manganese cobalt zinc nitride (Mn2CoZnN) [#123] by r2SCAN → unscreened Drude plasma energy 3.57 eV, minimum principal-axis bare plasma energy ħω_p,min 3.21 eV, energy of the lowest-lying plasmon 14.44 eV, solar absorptance αs (opaque) 50 %, T_lum (film thickness 10 nm) 32 %, hyperbolic bandwidth 0.00 eV
silver germanide (Ag7Ge) [#225] by r2SCAN → unscreened Drude plasma energy 6.69 eV, localized surface plasmon resonance quality factor −ε1/ε2 at 633 nm 2.2, solar absorptance αs (opaque) 19 %, T_lum (film thickness 10 nm) 35 %, mean interband ε″ (800–2500 nm) 50
ordered Ta0.5Nb0.5Rh [#123] by r2SCAN → unscreened Drude plasma energy 7.49 eV, minimum principal-axis bare plasma energy ħω_p,min 7.40 eV, energy of the lowest-lying plasmon 10.05 eV, solar absorptance αs (opaque) 35 %, T_lum (film thickness 10 nm) 13 %, hyperbolic bandwidth 0.00 eV
PrSbTe [#129] by r2SCAN+rVV10 → unscreened Drude plasma energy 4.20 eV, minimum principal-axis bare plasma energy ħω_p,min 1.07 eV, energy of the lowest-lying plasmon 15.53 eV, solar absorptance αs (opaque) 52 %, T_lum (film thickness 10 nm) 54 %, hyperbolic bandwidth 0.42 eV
intermetallic PdAgZnGa [#216] by r2SCAN → unscreened Drude plasma energy 8.50 eV, energy of the lowest-lying plasmon 12.11 eV, localized surface plasmon resonance quality factor −ε1/ε2 at 633 nm 2.1, solar absorptance αs (opaque) 24 %, T_lum (film thickness 10 nm) 52 %, mean interband ε″ (800–2500 nm) 4.6
tantalum germanide (Ta5Ge) [#65] by r2SCAN → unscreened Drude plasma energy 3.65 eV, minimum principal-axis bare plasma energy ħω_p,min 3.07 eV, energy of the lowest-lying plasmon 21.63 eV, solar absorptance αs (opaque) 41 %, T_lum (film thickness 10 nm) 19 %, hyperbolic bandwidth 0.00 eV
La4As3Te [#47] by r2SCAN+rVV10 → unscreened Drude plasma energy 3.13 eV, minimum principal-axis bare plasma energy ħω_p,min 2.95 eV, energy of the lowest-lying plasmon 0.99 eV, transparency window width above the plasmon energy 0.35 eV, solar absorptance αs (opaque) 67 %, T_lum (film thickness 10 nm) 48 %
La6IrPd5 [Immm] by r2SCAN → unscreened Drude plasma energy 4.48 eV, minimum principal-axis bare plasma energy ħω_p,min 4.15 eV, energy of the lowest-lying plasmon 10.85 eV, solar absorptance αs (opaque) 46 %, T_lum (film thickness 10 nm) 24 %, hyperbolic bandwidth 0.00 eV
intermetallic PdAg5Au4 [#123] by r2SCAN → unscreened Drude plasma energy 7.75 eV, minimum principal-axis bare plasma energy ħω_p,min 7.07 eV, localized surface plasmon resonance quality factor −ε1/ε2 at 633 nm 2.2, solar absorptance αs (opaque) 21 %, T_lum (film thickness 10 nm) 48 %, hyperbolic bandwidth 0.00 eV
intermetallic CaLa2Rh9 [#166] by r2SCAN → unscreened Drude plasma energy 3.56 eV, minimum principal-axis bare plasma energy ħω_p,min 2.76 eV, energy of the lowest-lying plasmon 10.24 eV, localized surface plasmon resonance quality factor −ε1/ε2 at 633 nm 0.30, solar absorptance αs (opaque) 35 %, T_lum (film thickness 10 nm) 18 %
intermetallic MoZnAl2 [#139] by r2SCAN → unscreened Drude plasma energy 2.05 eV, energy of the lowest-lying plasmon 18.24 eV, solar absorptance αs (opaque) 54 %, T_lum (film thickness 10 nm) 17 %, hyperbolic bandwidth 0.00 eV, mean interband ε″ (800–2500 nm) 6.9
Y8P4Se3 [#12] by r2SCAN → unscreened Drude plasma energy 3.04 eV, minimum principal-axis bare plasma energy ħω_p,min 2.78 eV, energy of the lowest-lying plasmon 16.45 eV, solar absorptance αs (opaque) 58 %, T_lum (film thickness 10 nm) 65 %, hyperbolic bandwidth 0.00 eV
intermetallic La2Pd5Zn [#107] by r2SCAN → unscreened Drude plasma energy 2.60 eV, energy of the lowest-lying plasmon 11.22 eV, localized surface plasmon resonance quality factor −ε1/ε2 at 633 nm 0.05, solar absorptance αs (opaque) 47 %, T_lum (film thickness 10 nm) 33 %, hyperbolic bandwidth 0.00 eV
Sc2PdAl [P4/mmm] by r2SCAN → unscreened Drude plasma energy 4.08 eV, minimum principal-axis bare plasma energy ħω_p,min 3.63 eV, energy of the lowest-lying plasmon 13.42 eV, localized surface plasmon resonance quality factor −ε1/ε2 at 633 nm 0.17, solar absorptance αs (opaque) 43 %, T_lum (film thickness 10 nm) 29 %
La2Zn2In [Cmmm] by r2SCAN → unscreened Drude plasma energy 3.65 eV, minimum principal-axis bare plasma energy ħω_p,min 3.20 eV, energy of the lowest-lying plasmon 12.04 eV, localized surface plasmon resonance quality factor −ε1/ε2 at 633 nm 0.10, solar absorptance αs (opaque) 41 %, T_lum (film thickness 10 nm) 24 %
vanadium molybdenum boride (VMoB2) [#26] by r2SCAN → unscreened Drude plasma energy 5.17 eV, minimum principal-axis bare plasma energy ħω_p,min 4.76 eV, localized surface plasmon resonance quality factor −ε1/ε2 at 633 nm 0.07, solar absorptance αs (opaque) 40 %, T_lum (film thickness 10 nm) 24 %, hyperbolic bandwidth 0.00 eV
magnesium nickel silicide (MgNi6Si4) [#187] by r2SCAN → unscreened Drude plasma energy 3.92 eV, minimum principal-axis bare plasma energy ħω_p,min 3.66 eV, energy of the lowest-lying plasmon 19.00 eV, solar absorptance αs (opaque) 43 %, T_lum (film thickness 10 nm) 24 %, hyperbolic bandwidth 0.00 eV
intermetallic Rh2TiAl [#225] by r2SCAN → unscreened Drude plasma energy 3.56 eV, energy of the lowest-lying plasmon 17.06 eV, solar absorptance αs (opaque) 52 %, T_lum (film thickness 10 nm) 28 %, mean interband ε″ (800–2500 nm) 23
intermetallic Y5RuZn4 [#123] by r2SCAN → unscreened Drude plasma energy 3.95 eV, minimum principal-axis bare plasma energy ħω_p,min 3.60 eV, energy of the lowest-lying plasmon 12.79 eV, solar absorptance αs (opaque) 46 %, T_lum (film thickness 10 nm) 28 %, hyperbolic bandwidth 0.00 eV
Pd8ZnSb2 [Immm] by r2SCAN → unscreened Drude plasma energy 4.39 eV, minimum principal-axis bare plasma energy ħω_p,min 4.09 eV, localized surface plasmon resonance quality factor −ε1/ε2 at 633 nm 0.45, solar absorptance αs (opaque) 36 %, T_lum (film thickness 10 nm) 26 %, hyperbolic bandwidth 0.00 eV
La2CoGe [P21/m] by r2SCAN → unscreened Drude plasma energy 2.14 eV, minimum principal-axis bare plasma energy ħω_p,min 1.44 eV, energy of the lowest-lying plasmon 12.39 eV, solar absorptance αs (opaque) 50 %, T_lum (film thickness 10 nm) 28 %, hyperbolic bandwidth 0.00 eV
intermetallic Ti3TaMn2 [#123] by r2SCAN → unscreened Drude plasma energy 4.82 eV, minimum principal-axis bare plasma energy ħω_p,min 3.05 eV, energy of the lowest-lying plasmon 10.86 eV, solar absorptance αs (opaque) 41 %, T_lum (film thickness 10 nm) 21 %, hyperbolic bandwidth 0.00 eV
PtTe2I [#12] by r2SCAN+rVV10 → unscreened Drude plasma energy 4.41 eV, minimum principal-axis bare plasma energy ħω_p,min 4.05 eV, energy of the lowest-lying plasmon 4.11 eV, transparency window width above the plasmon energy 0.00 eV, solar absorptance αs (opaque) 44 %, T_lum (film thickness 10 nm) 17 %
L21 YCu2In by r2SCAN → unscreened Drude plasma energy 5.00 eV, energy of the lowest-lying plasmon 13.14 eV, solar absorptance αs (opaque) 45 %, T_lum (film thickness 10 nm) 25 %, mean interband ε″ (800–2500 nm) 21
intermetallic Ba3Pt4Sn4 [#71] by r2SCAN → unscreened Drude plasma energy 3.22 eV, minimum principal-axis bare plasma energy ħω_p,min 1.89 eV, energy of the lowest-lying plasmon 11.26 eV, localized surface plasmon resonance quality factor −ε1/ε2 at 633 nm 0.55, solar absorptance αs (opaque) 45 %, T_lum (film thickness 10 nm) 44 %
palladium ruthenium telluride (Pd2RuTe2) [#72] by r2SCAN → unscreened Drude plasma energy 2.66 eV, minimum principal-axis bare plasma energy ħω_p,min 2.46 eV, energy of the lowest-lying plasmon 16.94 eV, solar absorptance αs (opaque) 45 %, T_lum (film thickness 10 nm) 20 %, hyperbolic bandwidth 0.00 eV
lanthanum magnesium nitride (La3MgN3) [#123] by r2SCAN → unscreened Drude plasma energy 2.64 eV, minimum principal-axis bare plasma energy ħω_p,min 2.37 eV, energy of the lowest-lying plasmon 11.88 eV, solar absorptance αs (opaque) 70 %, T_lum (film thickness 10 nm) 60 %, hyperbolic bandwidth 0.00 eV
bismuth sulfide (Bi3S4) [#166] by r2SCAN+rVV10 → unscreened Drude plasma energy 2.91 eV, minimum principal-axis bare plasma energy ħω_p,min 0.97 eV, energy of the lowest-lying plasmon 17.27 eV, solar absorptance αs (opaque) 56 %, T_lum (film thickness 10 nm) 37 %, hyperbolic bandwidth 0.30 eV
intermetallic SrPd2Ga5 [#71] by r2SCAN → unscreened Drude plasma energy 5.20 eV, minimum principal-axis bare plasma energy ħω_p,min 4.46 eV, energy of the lowest-lying plasmon 13.52 eV, localized surface plasmon resonance quality factor −ε1/ε2 at 633 nm 0.56, solar absorptance αs (opaque) 32 %, T_lum (film thickness 10 nm) 21 %
LaYAl2 [Fm-3m] by r2SCAN → unscreened Drude plasma energy 3.57 eV, energy of the lowest-lying plasmon 12.85 eV, localized surface plasmon resonance quality factor −ε1/ε2 at 633 nm 0.20, solar absorptance αs (opaque) 39 %, T_lum (film thickness 10 nm) 18 %, mean interband ε″ (800–2500 nm) 27
Mg2AgGa3 [Pmm2] by r2SCAN → unscreened Drude plasma energy 7.76 eV, minimum principal-axis bare plasma energy ħω_p,min 5.75 eV, energy of the lowest-lying plasmon 12.43 eV, localized surface plasmon resonance quality factor −ε1/ε2 at 633 nm 0.72, solar absorptance αs (opaque) 21 %, T_lum (film thickness 10 nm) 12 %
Sc6In2BO [Fm-3m] by r2SCAN → unscreened Drude plasma energy 2.21 eV, energy of the lowest-lying plasmon 8.10 eV, interband threshold energy Eib 0.76 eV, solar absorptance αs (opaque) 50 %, T_lum (film thickness 10 nm) 18 %, mean interband ε″ (800–2500 nm) 15